Computed values

1. Si–N bond cleavage by aqueous NH₂O⁻ in the silicon nitride cluster model Si(NHSiH₃)₂F-NHSiH₃, plus 3 explicit H2O, etchant conc. 1 M, proceeding associatively: r2SCAN-D4/SMD//B3LYP-D4 (remark: this method missed its lab check; the vibrations don't confirm a saddle) G_rel of the 1st TS (forming Si–O bond, 25 °C, zero at separated reactants) 22.4 kJ/mol
2. hydrogen-free a-SiOC containing 9 at.% carbon (Si₄₂C₁₀O₆₄ cell), reaction Si-C + H2 → Si-H + H-C of one molecule with one Si-C bond, local environment of one typical 1.89 Å bond: 2 O and 2 C around the attacked Si, 4 Si around the leaving C, whose remaining bonds make 84°, 103° and 112° with that bond: PBE0-D3(BJ) on r2SCAN+rVV10 geometries (remark: not checked against measurements; the glass is a bond-switching model) energy of the molecular precursor state relative to the gas-phase molecule plus the empty glass 0.22 eV
3. substitutional Rh on one Si site 0.5 Å below the Si-terminated (112) surface of tetragonal MoSi₂: r2SCAN+rVV10 on rescaled rev-vdW-DF2 geometries (remark: the same calculation in rev-vdW-DF2 missed its lab check on pure metals; metastable, as a structure with a displaced host atom lies lower) substitutional formation energy E_form (Rh supplied by solid rhodium, Si removed to solid silicon) 0.17 eV, E_seg (vs. equivalent site 4.4 Å deep, negative when this site is preferred) -2.43 eV
4. cubic rocksalt (B1) Ga₀.₇₅Sc₀.₂₅N with 25% aluminum substitution on the cation sublattice, cell and ions relaxed to zero stress, single Ga₂₄Sc₁₂Al₁₂N₄₈ SQS cell: DFT-PBEsol lattice constant a 4.253 Å